Simulation summary

| Formula | Space group | Theory | μ_e in the photodiode [cm²/Vs] | Photodiode hole mobility μ_h [cm²/Vs] |
|---|---|---|---|---|
| Mg2HgTe3 (magnesium mercury telluride) | Cc | AMSET (on HSE06's bands) | 165.5 | 18.3 |